DFT results

tetragonal MgRu5Si4 [P4/mmm] / DFT-r2SCAN / states at the Fermi level 0.34 per eV per atom
tetragonal SrCaF5 [P4/mmm] / DFT-r2SCAN / states at the Fermi level 0.13 per eV per atom
orthorhombic Mg2AuGe [Pmmn] / DFT-r2SCAN / states at the Fermi level 0.25 per eV per atom
orthorhombic ScHfB4 [Immm] / DFT-r2SCAN / states at the Fermi level 0.18 per eV per atom
Zr6Os7Al16 [Fm-3m] / DFT-r2SCAN / states at the Fermi level 0.55 per eV per atom
monoclinic BaPd3Au9 [C2/m] / DFT-r2SCAN / states at the Fermi level 0.33 per eV per atom
Ba2FePtO6 [R-3m] / r²SCAN+U / states at the Fermi level 0.33 per eV per atom
Y6AgAl5 [Cmmm] / DFT-r2SCAN / states at the Fermi level 0.45 per eV per atom
La2Mg2Rh4B [I4/mmm] / DFT-r2SCAN / states at the Fermi level 0.50 per eV per atom
orthorhombic LiLaPu2N4 [Cmcm] / DFT-r2SCAN / states at the Fermi level 0.038 per eV per atom
Mg3RhIr2Ga3 [P-62m] / DFT-r2SCAN / states at the Fermi level 0.37 per eV per atom
Pt3Cu8 [C2/m] / DFT-r2SCAN / states at the Fermi level 0.30 per eV per atom